Computed values

Within DFT-r2SCAN, the (10-10) surface of Gd2Tl (space group P63/mmc) (ending in half a plane of Gd over GdTl) is found to have a WF of 3.11 eV.
Within r²SCAN with HSE06 band edges, the point defect V_O in Ti4Lu2O11 (space group C2/c) (8f (0.13, 0.2, 0.95)) (remark: further charges may be stable) is found to have a full width at half maximum of the emission band at room temperature for hole capture at charge +1 of 0.69 eV.
Within DFT-r2SCAN, C/O site exchange in LiH2C5O4 (space group P-1) (charge: 0) (remark: ends as another defect, in which an exchanged atom lies far from the site that it was given) is found to have an energy cost of swapping two nearby atoms of 4.35 eV.
Within r²SCAN with HSE06 band edges, the point defect Ta_i in orthorhombic TaBiO4 (remark: further charges may be stable) is found to have a ZPL for capture of a valence-band hole (initial charge state +1) of 2.80 eV, a Franck–Condon shift for hole capture at charge +1 of 0.56 eV, a mean phonon energy E_ph for capture of a hole by the +1 charge state of 58 meV, a classical activation energy for non-radiative capture of a hole by the defect with charge +1 of 2.24 eV, a luminescence band maximum for radiative capture of a hole by the defect with charge +1 of 2.24 eV and a full width at half maximum of the emission band at room temperature for hole capture at charge +1 of 0.47 eV.
The neutral point defect V_Al in Al8Cu4Ca (space group I4/mmm) (under Al-rich conditions, 8j site with fractional coordinates 0.28, 0.5, 0) was studied in DFT-r2SCAN, where its defect formation enthalpy ΔH_f equals 0.86 eV.
The point defect V_S in wurtz-stannite CdAg2SiS4 (Wyckoff position 2a (0, 0.39, 0.87)) was studied in r²SCAN with HSE06 band edges, where its N_unpaired (q = +2) equals 0.00, its N_unpaired (q = 0) equals 0.00, its N_unpaired (q = -1) equals 1 and its N_unpaired (q = -2) equals 0.00.
Within r²SCAN+rVV10, ZnMg4Se5(01-120) (space group R3m) (terminated by ZnMg4Se5 over ZnMg4Se5, from the bulk band edges) is found to have a valence band maximum below the vacuum level of 6.26 eV.
CuZrSiAs(102) (space group P4/nmm) (terminated by CuSi over Zr) was studied in DFT-r2SCAN, where its out-of-plane displacement of outer silicon atoms (positive away from the slab centre) equals -0.11 Å and its out-of-plane displacement of outer copper atoms (positive away from the slab centre) equals -0.23 Å.
Cd2MgS3(110) (space group Cmc2_1) (terminated by Cd2S2 over MgCdS2, from the bulk band edges) was studied in DFT-r2SCAN, where its valence band maximum below the vacuum level equals 6.61 eV.
InBiS3(101) (space group P2_1/m) (terminated by S over S and In, from the bulk band edges) was studied in DFT-HSE06, where its conduction band minimum below the vacuum level equals 4.58 eV.
Within DFT-r2SCAN, NiYSi3(010) (space group Cmmm) (terminated by 2 Si over Ni) is found to have a mean in-plane tensile surface stress of 3.0 N/m.
The point defect N_O in Zn7MgO8 (space group Cm) (Wyckoff position 2a (0.28, 0, 0.67)) was studied in r²SCAN with HSE06 band edges, where its ZPL for capture of a valence-band hole (initial charge state -1) equals 1.71 eV, its Franck–Condon shift for hole capture at charge -1 equals 0.45 eV, its mean phonon energy E_ph for capture of a hole by the -1 charge state equals 45 meV, its Huang–Rhys factor (lower bound) for hole capture in the -1 charge state equals 10.1, its classical activation energy for non-radiative capture of a hole by the defect with charge -1 equals 0.88 eV and its luminescence band maximum for radiative capture of a hole by the defect with charge -1 equals 1.26 eV.